Calculated properties

1. monoclinic HfO₂ in P2₁/c, No. 14, S replacing O complexed with Al replacing Hf, charge 0, spin 1/2, on the O site with 3 Hf at a mean 2.08 Å, about C1 symmetry, nucleus: S with 1 Al at 2.25 Å, 1 O at 2.28 Å and 3 Hf at 2.56 to 3.02 Å, part of the defect and with the most spin: hybrid DFT (HSE06) (remark: this charge is never the stable one; the isotropic part lacks core polarization) isotropic ³³S hyperfine coupling a 54.7 MHz, axial ³³S hyperfine coupling b (A∥ = a + 2b) 48.3 MHz
2. α-quartz SiO₂, F at an interstitial site complexed with S replacing O, charge 0, spin 1/2, about C1 symmetry, nucleus: S with 1 Si at 2.09 Å, part of the defect and with the most spin: PBEsol on HSE06 geometries (remark: the isotropic part lacks core polarization) isotropic ³³S hyperfine coupling a 16.2 MHz, axial ³³S hyperfine coupling b (A∥ = a + 2b) 77.8 MHz
3. α-quartz GeO₂, S replacing O, charge +1, spin 1/2, about C1 symmetry, nucleus: S with 2 Ge at 2.26 to 2.28 Å, part of the defect and with the most spin: PBEsol on HSE06 geometries (remark: a lower, rearranged state exists; the isotropic part lacks core polarization) isotropic ³³S hyperfine coupling a 17.4 MHz, axial ³³S hyperfine coupling b (A∥ = a + 2b) 69.8 MHz
4. zinc-blende BN, vacancy on the N sublattice complexed with S replacing N, charge +1, spin 1/2, about Cs symmetry, nucleus: S with 4 B at 1.79 to 1.87 Å, part of the defect, 2.95 Å from the atom with the most spin: PBEsol on HSE06 geometries (remark: a lower, rearranged state exists; the isotropic part lacks core polarization) isotropic ³³S hyperfine coupling a 9.90 MHz, axial ³³S hyperfine coupling b (A∥ = a + 2b) 2.29 MHz
5. 4H-SiC in P6₃mc, No. 186, vacancy on the Si sublattice complexed with S replacing C, 4H polytype, charge +1, spin 3/2, on the hexagonal site of Si and the quasi-cubic site of C, about Cs symmetry, nucleus: S with 3 Si at 2.19 to 2.20 Å, part of the defect, 3.01 Å from the atom with the most spin: PBEsol on HSE06 geometries (remark: a state with opposed spins is lower; the ground state is unsure; the isotropic part lacks core polarization) isotropic ³³S hyperfine coupling a 26.5 MHz, axial ³³S hyperfine coupling b (A∥ = a + 2b) 2.88 MHz
6. zinc-blende GaP in F-43m, O on P's site next to S on P's site, charge +1, spin 1/2, about Cs symmetry, nucleus: S with 4 Ga at 2.42 to 2.46 Å, part of the defect, 2.46 Å from the atom with the most spin: DD-PBE0 on HSE06 geometries (remark: this charge is never the stable one; the isotropic part lacks core polarization) isotropic ³³S hyperfine coupling a 23.5 MHz, axial ³³S hyperfine coupling b (A∥ = a + 2b) 4.14 MHz
7. Si, Te on a lattice site complexed with S on a lattice site, charge +1, spin 1/2, about Cs symmetry, nucleus: S with 3 Si at 2.29 to 2.31 Å, part of the defect, 2.31 Å from the atom with the most spin: r²SCAN on HSE06 geometries (remark: probably depends on the cell's size; sensitive to the k-mesh; the isotropic part lacks core polarization) isotropic ³³S hyperfine coupling a 137 MHz, axial ³³S hyperfine coupling b (A∥ = a + 2b) 2.14 MHz
8. rutile SnO2 in P42/mnm, S on O's site, charge +1, spin 1/2, about C2v symmetry, nucleus: S with 3 Sn at 2.36 to 2.40 Å, part of the defect and with the most spin: PBEsol on HSE06 geometries (remark: this charge is never the stable one; the isotropic part lacks core polarization) isotropic ³³S hyperfine coupling a 23.5 MHz, axial ³³S hyperfine coupling b (A∥ = a + 2b) 59.3 MHz
9. ZnO, S replacing O complexed with N replacing O, charge +2, spin 1/2, about C1 symmetry, nucleus: S with 1 N at 1.67 Å and 3 Zn at 2.33 to 2.38 Å, part of the defect, 1.67 Å from the atom with the most spin: r²SCAN on HSE06 geometries (remark: the isotropic part lacks core polarization) isotropic ³³S hyperfine coupling a 22.5 MHz, axial ³³S hyperfine coupling b (A∥ = a + 2b) 33.1 MHz
10. AlN, Zr replacing Al complexed with S replacing N, charge -1, spin 1/2, about C1 symmetry, nucleus: S with 3 Al at 2.18 to 2.19 Å and 1 Zr at 2.42 Å, part of the defect, 2.42 Å from the atom with the most spin: hybrid DFT (HSE06) (remark: the ground state is unsure; the isotropic part lacks core polarization) isotropic ³³S hyperfine coupling a -10.7 MHz, axial ³³S hyperfine coupling b (A∥ = a + 2b) -0.34 MHz